Computed values

With DFT-r2SCAN, we obtain for NiCu$_3$ (space group Pm$\bar{3}$m, #221) a formation enthalpy of 0.03 eV per atom. With r2SCAN+D4, we obtain for Sb4Te2S (space group R-3m) a formation enthalpy of -0.12 eV per atom. With DFT-r2SCAN, we obtain for HfTe (space group P4/nmm, #129) a formation enthalpy of -0.78 eV per atom. With r2SCAN+rVV10, we obtain for NaCl-type TbBi a formation enthalpy of -1.15 eV per atom. With r2SCAN+rVV10, we obtain for pašavaite (Pd$_3$Pb$_2$Te$_2$) a formation enthalpy of -0.40 eV per atom. With r2SCAN+rVV10, we obtain for Li$_2$Zn$_2$W$_2$O$_9$ (space group P$\bar{3}$c1, #165) a formation enthalpy of -2.21 eV per atom. Calculations on rhombohedral CaUO$_4$ with DFT-HSE06 yield a formation enthalpy of -3.38 eV per atom. Measurements on it find a formation enthalpy of -478.4 kcal/mol (298 K). With r2SCANh, we obtain for B4 ZnO a formation enthalpy of -1.67 eV per atom. In experiments on it, the formation enthalpy is -348.3 kJ/mol (zincite, 298 K). With DFT-PBEsol, we obtain for Sc$_2$N (space group R$\bar{3}$m, #166) a formation enthalpy of -1.40 eV per atom. With r2SCAN+U, we obtain for Ti2VO4 (space group Fdd2) a formation enthalpy of -2.83 eV per atom. With DFT-r2SCAN, we obtain for Pd$_6$Ag$_5$Ga (space group Immm, #71) a formation enthalpy of -0.21 eV per atom. With r2SCAN+rVV10, we obtain for WTeSe (space group C2/m, #12) a formation enthalpy of -0.35 eV per atom.